DFT results

compound	symmetry	case	method	volume [Å^3/atom]
InRu2Pa	Fm-3m, #225	biaxial ε∥ = +1.6%, (001) plane	PET-MAD-S 1.6 (machine-learned potential)	18